Simulation summary

crystal & space group & system & theory & remark & surface energy σ [J/m²] & lab value \\
\hline
WMo & Cmmm & (100) surface, 9.4 Å film & DFT (PBE) & doubtful: it includes the strain energy of another functional's geometry & 3.65 & - \\
HZO (HfZrO₄) & Pc & (010) slab, 15.1 Å film & BLYP & doubtful: it includes the strain energy of another functional's geometry & 1.64 & - \\
Ni2GeSi & Pmn21 & (100) surface, 6.8 Å film & PET-OMat-S (machine-learned potential) & - & 1.52 & - \\
Mg3Lu & Pm-3m & (111) surface, 7.8 Å film & DFT-LDA & - & 0.98 & - \\
L12 Zr₃Al & - & (111) slab, 10.1 Å film & DFT-LDA & doubtful: it includes the strain energy of another functional's geometry & 1.91 & - \\
Cr1 Pt1 Te4 & P-3m1 & (10-10) slab, 6.9 Å film & DFT (PBEsol) & - & 0.67 & - \\
Co1 Hf1 Ni1 Si2 & I-4m2 & (100) slab, 7.4 Å film & DFT (PBE) & - & 2.45 & - \\
Ge1 Mo1 Si1 & I4mm & (110) slab, 6.9 Å film & PBE+D2 & doubtful: it includes the strain energy of another functional's geometry & 2.49 & - \\
Ga3PAs2 & Imm2 & (010) surface, 6.0 Å film & DFT (PBE) & - & 0.62 & - \\
ullmannite nickel antimony sulfide & - & (001) slab, 8.8 Å film & MACE-MPA-0 (machine-learned potential) & - & 0.52 & - \\
Rb2LiRhCl6 & P-3m1 & (10-10) surface, 6.0 Å film & DFT (PBEsol) & - & 0.12 & - \\
wurtzite aluminum phosphide & - & (10-10) slab, 10.0 Å film & DFT (PBEsol) & - & 0.87 & - \\
fcc copper & - & (110) slab, 13.9 Å film & PBE+D3(BJ) & doubtful: it includes the strain energy of another functional's geometry & 2.45 & Cu (Fm-3m): mean surface energy = 1.725 J/m² (crystal-vapour) \\
Ge2 La1 Ni2 & I4/mmm & (100) slab, 6.2 Å film & r2SCAN meta-GGA & doubtful: it includes the strain energy of another functional's geometry & 1.40 & - \\
Fe2RuPb & Fm-3m & (110) surface, 6.5 Å film & DFT (PBE) & doubtful: it includes the strain energy of another functional's geometry & 0.78 & - \\
monoclinic indium tantalate & - & (001) slab, 10.3 Å film & BLYP & doubtful: it includes the strain energy of another functional's geometry & 1.11 & - \\
tetragonal barium peroxide & - & (001) slab, 3.4 Å film & MACE-MPA-0 (machine-learned potential) & - & 0.51 & - \\
Cu1 Pt1 & R-3m & (10-11) slab, 4.6 Å film & MEAM (force field) & - & 1.72 & - \\
tetragonal tungsten disilicide & - & (001) slab, 11.7 Å film & MACE-MPA-0 (machine-learned potential) & - & 2.24 & - \\
zinc-blende cadmium telluride & - & (110) slab, 11.5 Å film & PET-OMat-S (machine-learned potential) & - & 0.19 & - \\
Ge1 O4 Si1 & Pmn2₁ & (100) slab, 4.2 Å film & DFT (PBEsol) & - & 2.39 & - \\
Al1 In1 N2 & R3m & (11-20) slab, 5.0 Å film & r2SCAN meta-GGA & - & 1.76 & - \\
rutile germanium dioxide & - & (100) slab, 15.6 Å film & revPBE & doubtful: it includes the strain energy of another functional's geometry & 0.58 & - \\
ε-Ag3Sn & Pmmn & (100) surface, 9.6 Å film & DFT (PBEsol) & - & 0.75 & - \\